We ran transition-state theory on rev-vdW-DF2//r2SCAN+rVV10 on the reaction PH3(g) → PH2* + H* (dissociative adsorption) at the two atoms of one dimer (bare Si and bare Si) on H-terminated Si(001)-(2×1) except at the reaction site (2.36 nm² surface cell) (remark: r2SCAN+rVV10 missed its lab check on barriers) and found that its common logarithm of the barrier-crossing frequency per free site, in s⁻¹, from the gas at 1 Torr and 600 °C is 4.4, its common logarithm of the barrier-crossing frequency per free site, in s⁻¹, from the gas at 1 Torr and 800 °C is 4.1, its common logarithm of the barrier-crossing frequency per free site, in s⁻¹, from the gas at 1 Torr and 1000 °C is 3.9, its log10 of the rate constant in s⁻¹ from the adsorbed state at 400 °C is 8.7, its log10 of the rate constant in s⁻¹ from the adsorbed state at 600 °C is 9.6 and its log10 of the rate constant in s⁻¹ from the adsorbed state at 800 °C is 10.2. We ran transition-state theory on HSE06-D3(BJ)//r2SCAN+rVV10 with a CCSD(T) cluster correction on the etch step (*O)3SiF + CF4(g) → (*O)2SiF2 + *OCF3 (CF4 breaking the Si-O back bond) on α-cristobalite SiO2(101) with 4.9 F per nm² (1.63 nm² cell) (remark: r2SCAN+rVV10 missed its lab check on barriers) and found that its log10 of the elementary-step rate per free surface site in s⁻¹ from the gas at p = 1 Torr and T = 25 °C is -60.9, its log10 of the elementary-step rate per free surface site in s⁻¹ from the gas at p = 1 Torr and T = 250 °C is -33.7, its log10 of the elementary-step rate per free surface site in s⁻¹ from the gas at p = 1 Torr and T = 600 °C is -19.1, its log10 of the rate constant in s⁻¹ for reaction from the adsorbed state at 25 °C is -53.0 and its log10 of the rate constant in s⁻¹ for reaction from the adsorbed state at 250 °C is -25.2. We ran transition-state theory on RPBE//r2SCAN+rVV10 on the etch step CH3F(g) → CH3 (on 1 Al and 2 Ni) + F (on 1 Al) (CH3F breaking its C-F bond) on bare NiAl(110) surface (0.92 nm² surface cell) (remark: not checked against measurements) and found that its log10 of the gas-surface reaction rate per open site in s⁻¹ at 1 Torr and 25 °C, gas phase as the initial state is -11.2, its log10 of the gas-surface reaction rate per open site in s⁻¹ at 1 Torr and 250 °C, gas phase as the initial state is -4.9 and its log10 of the gas-surface reaction rate per open site in s⁻¹ at 1 Torr and 600 °C, gas phase as the initial state is -1.2. When the reaction Ge-H* + MoO2Cl2 → Ge-MoO2Cl* + HCl (ligand exchange on a hydrogen-ended surface) on Ge(111) saturated with one H on every outermost Ge atom (1.25 nm² surface cell) is calculated with transition-state theory on HSE06-D3(BJ)//r2SCAN+rVV10 (remark: not checked against measurements), the common logarithm of the barrier-crossing frequency per free site, in s⁻¹, from the gas at 1 Torr and 100 °C is -7.3, the common logarithm of the barrier-crossing frequency per free site, in s⁻¹, from the gas at 1 Torr and 200 °C is -5.5, the common logarithm of the barrier-crossing frequency per free site, in s⁻¹, from the gas at 1 Torr and 300 °C is -4.3, the common logarithm of the barrier-crossing frequency per free site, in s⁻¹, from the gas at 1 Torr and 400 °C is -3.4, the log10 of the rate constant in s⁻¹ from the adsorbed state at 100 °C is -2.0 and the log10 of the rate constant in s⁻¹ from the adsorbed state at 200 °C is 1.1. We ran transition-state theory on r2SCAN+rVV10 on the etch step (*N)2(*NH)Si(OH) + HF(g) → (*N)(*NH)SiF(OH) + *NH (HF breaking the Si-N back bond (to *N)) on β-phase Si₃N₄ (0001) surface functionalized with NH₂ at 6.0 groups/nm² and NH at 6.0 groups/nm² (1.50 nm² surface cell) (remark: this method missed its lab check on barriers; a higher saddle may lie on the way) and found that its log10 of the elementary-step rate per free surface site in s⁻¹ from the gas at p = 1 Torr and T = 250 °C is -9.4, its log10 of the elementary-step rate per free surface site in s⁻¹ from the gas at p = 1 Torr and T = 600 °C is -4.7, its log10 of the rate constant in s⁻¹ for reaction from the adsorbed state at 25 °C is -20.3, its log10 of the rate constant in s⁻¹ for reaction from the adsorbed state at 250 °C is -6.2 and its log10 of the rate constant in s⁻¹ for reaction from the adsorbed state at 600 °C is 1.3. When the reaction NH3 → NH2* + H* (dissociative adsorption) on (0001) face of ruthenium with 0.25 monolayer of atomic oxygen in a (2×2) superstructure on threefold hcp sites (1.01 nm² surface cell) is calculated with transition-state theory on RPBE//r2SCAN+rVV10 (remark: r2SCAN+rVV10 missed its lab check on barriers), the common logarithm of the barrier-crossing frequency per free site, in s⁻¹, from the gas at 1 Torr and 400 °C is -2.0, the log10 of the rate constant in s⁻¹ from the adsorbed state at 100 °C is -5.9, the log10 of the rate constant in s⁻¹ from the adsorbed state at 200 °C is -1.7, the log10 of the rate constant in s⁻¹ from the adsorbed state at 300 °C is 1.0 and the log10 of the rate constant in s⁻¹ from the adsorbed state at 400 °C is 2.9. We ran transition-state theory on ωB97M-V//r2SCAN+rVV10 on the reaction SiH2(g) + H* → SiH3* (insertion in a surface bond) at a surface C atom on H-covered 4H-SiC(0001̄) (0.98 nm² surface cell) (remark: not checked against measurements; a structure isn't fully relaxed) and found that its common logarithm of the barrier-crossing frequency per free site, in s⁻¹, from the gas at 1 Torr and 1100 °C is 1.4, its common logarithm of the barrier-crossing frequency per free site, in s⁻¹, from the gas at 1 Torr and 1350 °C is 1.8 and its common logarithm of the barrier-crossing frequency per free site, in s⁻¹, from the gas at 1 Torr and 1600 °C is 2.0. We ran transition-state theory on HSE06-D3(BJ)//r2SCAN+rVV10 on the reaction GeH4(g) → GeH3* + H* (dissociative adsorption) at the two atoms of one dimer (bare Si and bare Si) on clean (2×1)-reconstructed Si₀.₅Ge₀.₅(001) under −2.0% epitaxial strain, matched to Si (2.36 nm² surface cell) (remark: r2SCAN+rVV10 missed its lab check on barriers; one random arrangement of the alloy) and found that its common logarithm of the barrier-crossing frequency per free site, in s⁻¹, from the gas at 1 Torr and 400 °C is 3.2, its common logarithm of the barrier-crossing frequency per free site, in s⁻¹, from the gas at 1 Torr and 600 °C is 3.1, its common logarithm of the barrier-crossing frequency per free site, in s⁻¹, from the gas at 1 Torr and 800 °C is 3.2, its common logarithm of the barrier-crossing frequency per free site, in s⁻¹, from the gas at 1 Torr and 1000 °C is 3.2, its log10 of the rate constant in s⁻¹ from the adsorbed state at 400 °C is 8.2 and its log10 of the rate constant in s⁻¹ from the adsorbed state at 600 °C is 9.2. When the etch step *TiF2 + HCl(g) → *TiF2-Cl + H (on 1 O) (HCl splitting its H-Cl bond) on surface-fluorinated rutile TiO₂(110) with F coverages of 5.2 nm⁻² (terminal) and 5.2 nm⁻² (bridging) (site containing one Ti center with initial ligands O (1.86, 1.90, 1.90, 2.02 Å) and F (1.97, 1.97 Å), 1.15 nm² slab cell) is calculated with transition-state theory on RPBE//r2SCAN+rVV10 (remark: not checked against measurements; a lower path may exist; a surface atom is also pulled from its site; sensitive to the slab's thickness; the surface is metastable, as it has a lower form), the log10 of the gas-surface reaction rate per open site in s⁻¹ at 1 Torr and 25 °C, gas phase as the initial state is -31.0, the log10 of the gas-surface reaction rate per open site in s⁻¹ at 1 Torr and 250 °C, gas phase as the initial state is -16.9 and the log10 of the gas-surface reaction rate per open site in s⁻¹ at 1 Torr and 600 °C, gas phase as the initial state is -9.2. When the ligand transfer Cl* + HCOOH → HCOO* + HCl, which hands HCOO to a top Ni atom (originally bonded to 5 Cl) on NiCl2(10-14) (1.44 nm² cell) is calculated with transition-state theory on r2SCAN+rVV10 (remark: this method missed its lab check on barriers; a lower path may exist; the products lie above the transition state), the log10 of the gas-surface reaction rate per open site in s⁻¹ at 1 Torr and 150 °C, gas phase as the initial state is 0.1, the log10 of the gas-surface reaction rate per open site in s⁻¹ at 1 Torr and 250 °C, gas phase as the initial state is 0.3, the log10 of the gas-surface reaction rate per open site in s⁻¹ at 1 Torr and 350 °C, gas phase as the initial state is 0.4, the log10 of the rate constant (s⁻¹) from the adsorbed state at 150 °C is 0.7, the log10 of the rate constant (s⁻¹) from the adsorbed state at 250 °C is 3.0 and the log10 of the rate constant (s⁻¹) from the adsorbed state at 350 °C is 4.6. When the reaction Zn(CH3)2(g) → ZnCH3* + CH3* (dissociative adsorption) at the two atoms of one dimer (bare As and bare As) on clean GaAs(001)-β2(2×4) (top-layer dimer, 2.55 nm² cell) is calculated with transition-state theory on r2SCAN+rVV10 (remark: this method missed its lab check on barriers; a lower path may exist), the common logarithm of the barrier-crossing frequency per free site, in s⁻¹, from the gas at 1 Torr and 400 °C is -7.1, the common logarithm of the barrier-crossing frequency per free site, in s⁻¹, from the gas at 1 Torr and 550 °C is -5.3, the common logarithm of the barrier-crossing frequency per free site, in s⁻¹, from the gas at 1 Torr and 700 °C is -4.1, the log10 of the rate constant in s⁻¹ from the adsorbed state at 400 °C is -0.1, the log10 of the rate constant in s⁻¹ from the adsorbed state at 550 °C is 2.2 and the log10 of the rate constant in s⁻¹ from the adsorbed state at 700 °C is 3.8. We ran transition-state theory on r2SCAN+rVV10 on the reaction SiH4(g) → SiH3* + H* (dissociative adsorption) at the two atoms of one dimer (bare Si and bare Si) on clean Si(001)-2×1 with a single Sn atom immediately beneath the site (2.36 nm² surface cell) (remark: this method missed its lab check on barriers) and found that its common logarithm of the barrier-crossing frequency per free site, in s⁻¹, from the gas at 1 Torr and 400 °C is 3.7, its common logarithm of the barrier-crossing frequency per free site, in s⁻¹, from the gas at 1 Torr and 600 °C is 3.5, its common logarithm of the barrier-crossing frequency per free site, in s⁻¹, from the gas at 1 Torr and 800 °C is 3.5, its common logarithm of the barrier-crossing frequency per free site, in s⁻¹, from the gas at 1 Torr and 1000 °C is 3.5, its log10 of the rate constant in s⁻¹ from the adsorbed state at 400 °C is 10.5 and its log10 of the rate constant in s⁻¹ from the adsorbed state at 600 °C is 10.8.